Calculated properties

WOF2 in I4/mcm, No. 140
functional: r²SCAN+U
remark: the magnetic order is undecided
net magnetic moment μ: 0.50 μB per atom

Ti2Al2N in P-3m1
functional: r²SCAN+D4
net magnetic moment μ: 0.00 μB per atom

BaAu2O2 in I4/mmm
functional: r2SCAN meta-GGA
net magnetic moment μ: 0.00 μB per atom

holmium rhodium germanide (Ho2Rh3Ge) in R-3m, No. 166
functional: r2SCAN meta-GGA
remark: 4f moments left out
net magnetic moment μ: 0.00 μB per atom

Sr2La2PtZnPb2 in P-4m2, No. 115
functional: r2SCAN meta-GGA
net magnetic moment μ: 0.00 μB per atom

Zn6As2Se3 in I-4m2, No. 119
functional: r²SCAN+rVV10
net magnetic moment μ: 0.00 μB per atom

VW7 intermetallic in Im-3m, No. 229
functional: r2SCAN meta-GGA
net magnetic moment μ: 0.00 μB per atom

copper chromium oxide (CuCrO2) in P63/mmc, No. 194
functional: r²SCAN+U
net magnetic moment μ: 0.00 μB per atom

bixbyite-type Zr2ON2 in Ibca, No. 73
functional: r2SCAN meta-GGA
net magnetic moment μ: 0.00 μB per atom

KAgGeS3 in Pc, No. 7
functional: revTPSS
net magnetic moment μ: 0.00 μB per atom

bismuth manganese oxide (Bi2Mn2O7) in Fd-3m, No. 227
functional: r²SCAN+U
net magnetic moment μ: 0.00 μB per atom

barium yttrium telluride (BaY3Te4) in R-3m, No. 166
functional: r²SCAN+rVV10
net magnetic moment μ: 0.00 μB per atom

As2Se3 in R-3m, No. 166
functional: r²SCAN+rVV10
net magnetic moment μ: 0.00 μB per atom

Ti2WZn intermetallic in Fm-3m, No. 225
functional: r2SCAN meta-GGA
net magnetic moment μ: 0.00 μB per atom

copper palladium oxide (Cu2Pd3O8) in Cmmm, No. 65
functional: r²SCAN+U
net magnetic moment μ: 0.00 μB per atom

indium gallium arsenide (InGaAs2) in Pna21, No. 33
functional: r²SCAN+rVV10
net magnetic moment μ: 0.00 μB per atom

TiGeF6 in Cc, No. 9
functional: r2SCAN meta-GGA
net magnetic moment μ: 0.00 μB per atom

CsYP2Se6 in P312, No. 149
functional: r²SCAN+rVV10
net magnetic moment μ: 0.00 μB per atom

Cu2Ti5Nb4O21 in C2
functional: HSE06 hybrid DFT
net magnetic moment μ: 0.00 μB per atom

vanadium oxide (V2O5) in P4/n, No. 85
functional: HSE06 hybrid DFT
net magnetic moment μ: 0.00 μB per atom

ScPtBi in F-43m
functional: r2SCAN meta-GGA
net magnetic moment μ: 0.00 μB per atom

SbOF2 in C2/c
functional: r²SCAN+rVV10
net magnetic moment μ: 0.00 μB per atom

tantalum molybdenum oxide (TaMoO4) in Cmmm, No. 65
functional: r²SCAN+U
net magnetic moment μ: 0.00 μB per atom

platinum tin sulfide (PtSnS4) in P2/m, No. 10
functional: r²SCAN+rVV10
net magnetic moment μ: 0.00 μB per atom

MnAlAsO6 in P312, No. 149
functional: r²SCAN+U
net magnetic moment μ: 0.00 μB per atom

NaAgSb2 in C2221
functional: HSE06 hybrid DFT
net magnetic moment μ: 0.00 μB per atom

Mg2TiAlB8 in Pmmm
functional: r2SCAN meta-GGA
net magnetic moment μ: 0.00 μB per atom

barium palladium oxide (BaPd2O3) in Cmmm, No. 65
functional: r2SCAN meta-GGA
net magnetic moment μ: 0.00 μB per atom

Cs2LuGaO4 in Cmc21
functional: r²SCANh
net magnetic moment μ: 0.00 μB per atom

TlCuPTeSe2 in P21/c, No. 14
functional: r2SCAN meta-GGA
net magnetic moment μ: 0.00 μB per atom

tin iridium fluoride (Sn3IrF3) in R3m, No. 160
functional: r²SCAN+rVV10
net magnetic moment μ: 0.00 μB per atom

lithium nickel hydride (LiNi2H4) in Cmcm, No. 63
functional: r2SCAN meta-GGA
net magnetic moment μ: 0.00 μB per atom